Simulation summary

| compound | space group | system | theory | remark | result | experiment |
|---|---|---|---|---|---|---|
| AlGaV2O8 | P-1 | - | GGA-PBEsol | - | calculated smallest direct gap 1.991 eV | - |
| HfZrMo4O16 | C2 | under biaxial strain of +1% in the (001) plane | evGW0@r2SCAN | - | calculated smallest direct gap 4.960 eV; median energy of the optical transitions 8.921 eV | - |
| monoclinic arsenic telluride | - | - | r2SCAN-L | - | calculated smallest direct gap 0.593 eV | band gap = 1.0 eV (298 K) |
| Sr2NF (strontium nitride fluoride) | Fd-3m | - | AM05 | - | calculated smallest direct gap 1.516 eV | - |
| C30H18 | P2_1/c | under 6 GPa | HSE06+D3 | - | calculated smallest direct gap 2.855 eV | - |
| MgCu2SiTe4 | I-42m | - | DFT-LDA | - | calculated smallest direct gap 0.625 eV | - |
| Bi2O2S (bismuth oxysulfide) | Pnnm | under biaxial strain of +1.5% in the (100) plane | r2SCANh | - | calculated smallest direct gap 2.121 eV | - |
| CuNb13O33 | C2/m | under biaxial strain of +1.5% in the (100) plane | CAM-B3LYP | doubtful: the k-mesh, or the interpolation on it, may be too coarse | calculated smallest direct gap 6.152 eV | - |
| Pb4GeS5 | I4 | -2.4% biaxial strain in the (001) plane | GGA-PBEsol | - | calculated smallest direct gap 0.488 eV | - |
| CS2 (carbon disulfide) | P4_2/mnm | - | rVV10 | - | calculated smallest direct gap 2.659 eV | - |
| Na4UO5 | I4/m | +2.25% uniaxial strain along [001] | HSE06 hybrid DFT | - | calculated smallest direct gap 4.171 eV | - |
| CsAgO2 | Pmmm | - | GW (G₀W₀@r2SCAN) | - | calculated smallest direct gap 2.857 eV | - |